Calculated properties

Compound; Symmetry; Case; Functional; Remark; Result
Zn₂SnPb₂Se₅; I4mm, tetragonal; -; N12; -; volume 25.3 Å³/atom
VTiHf₂O₈; Pmmn, orthorhombic; -; HSE06 hybrid DFT; -; net moment 0.08 μB/atom
CuCaO₂; Cmmm, orthorhombic; at 16 gigapascals; HSE12; doubtful; theoretical smallest direct gap 0.629 eV
RbAgC2; P42/mmc; -; DFT-LDA; doubtful: it relaxed to a cell whose proportions differ from the given one's by over 8%; hole mass (harmonic mean over directions) 1.857 m_e
Mo₂Lu₂C₃; C2/m, monoclinic; -; r2SCAN meta-GGA; -; density of states within about 0.2 eV of the Fermi level 0.299 states/eV per atom
B₅AlN₄P₂; R3, rhombohedral; (0001) plane strained biaxially by +0.5%; TASK; -; mean electron mass 0.65 m_e
Sn₄Sc₂Y; Immm, orthorhombic; -; DFT (PBEsol); -; energy of formation -0.55 eV/atom
Pb5C2Ge3; R3m; -; HSE06 hybrid DFT; -; theoretical band gap 0.00 eV